Calculated properties

Compound  Theory  Calculated density [g/cm3]  Average nearest-neighbor distance [Å]  Cell length a [Å]  Pt-site bond length averaged over the 12 nearest neighbours [Å]  measured
L12 YPt3  PBEsol  16.69  2.873  4.063  2.873  a = 4.075 Å (ordered Cu3Au type)